Simulation summary

DFT (r2SCAN) predicts that the (110) surface plane of CoPd₂Se₂ [Ibam] (terminated by half a layer of Se, with 2 Pd beneath and, on the other side, terminated by half a layer of Se, with Pd beneath) has a mean surface energy γ of 0.89 J/m² and an azimuthally averaged mean surface stress (tensile > 0) of 0.6 N/m. DFT (r2SCAN) gives the (011̄2) surface plane of Mg₂B [R3m] (terminated by 2 Mg, with Mg beneath and, on the other side, B-terminated, with Mg beneath) a mean surface energy γ of 1.14 J/m² and an azimuthally averaged mean surface stress (tensile > 0) of 0.9 N/m. DFT (r2SCAN) predicts that the (10-10) surface of La5Ru19P12 [P-62m] (ending in half a plane of Ru over P and, on the other side, ending in half a plane of Ru over LaRu3P2) has a mean surface energy γ of 1.84 J/m² and an azimuthally averaged mean surface stress (tensile > 0) of 1.5 N/m. DFT (r2SCAN) gives the (001) surface plane of Ta₃VO₈ [Cm] (terminated by 2 O, with TaVO beneath and, on the other side, O-terminated, with O and TaO beneath) a mean surface energy γ of 0.95 J/m² and an azimuthally averaged mean surface stress (tensile > 0) of 4.0 N/m. r2SCAN+U gives the (100) surface of Sr2NbMoO6 [C2/m] (ending in Sr2O2 over 2 O and, on the other side, ending in 2 O over NbMo) a mean surface energy γ of 1.31 J/m² and an azimuthally averaged mean surface stress (tensile > 0) of 1.5 N/m. DFT (r2SCAN) predicts that the (001) surface plane of CaLa₂B₁₀O₁₉ [C2] (terminated by half a layer of O, with O and LaBO₂ beneath) has a mean surface energy γ of 0.78 J/m², an E_SS − E_V (filled surface states) of 1.76 eV, an empty surface state depth below E_C of 0.62 eV and an azimuthally averaged mean surface stress (tensile > 0) of -0.1 N/m. DFT (r2SCAN) predicts that the (110) surface of Cu2FeSiSe4 [I-42m] (ending in Se over 2 Cu and, on the other side, ending in FeSiSe2 over Se) has a mean surface energy γ of 0.57 J/m², an E_SS − E_V (filled surface states) of 0.16 eV, an empty surface state depth below E_C of 0.29 eV and an azimuthally averaged mean surface stress (tensile > 0) of 0.4 N/m. DFT (r2SCAN) predicts that the (001) surface plane of CrThS₃ [Pnma] (Th-terminated, with 2 S beneath and, on the other side, S-terminated, with 2 Cr beneath) has a mean surface energy γ of 0.88 J/m² and an azimuthally averaged mean surface stress (tensile > 0) of 0.0 N/m. DFT (r2SCAN) predicts that the (100) surface plane of HfNi₄P₂ [P4₂/mnm] (Ni-terminated, with Ni and P beneath and, on the other side, Hf-terminated, with Ni beneath) has a mean surface energy γ of 2.32 J/m² and an azimuthally averaged mean surface stress (tensile > 0) of 0.4 N/m. DFT (r2SCAN) predicts that the (100) surface of BaSrCu2S2F2 [P4mm] (ending in SrCuSF over BaCuSF and, on the other side, ending in BaCuSF over SrCuSF) has a mean surface energy γ of 0.58 J/m², an empty surface state depth below E_C of 0.59 eV and an azimuthally averaged mean surface stress (tensile > 0) of -0.4 N/m. DFT (r2SCAN) gives the (111) surface plane of Heusler Co₂MnGe (Co-terminated, with Ge beneath and, on the other side, Mn-terminated, with Co beneath) a mean surface energy γ of 2.38 J/m² and an azimuthally averaged mean surface stress (tensile > 0) of 1.3 N/m. DFT (r2SCAN) predicts that the (112̄1) surface plane of ScCo₃Si₂ [P6/mmm] (Co-terminated, with ScCo₂Si₂ beneath and, on the other side, ScCo₂Si₂-terminated, with Co beneath) has a mean surface energy γ of 2.29 J/m² and an azimuthally averaged mean surface stress (tensile > 0) of 2.6 N/m.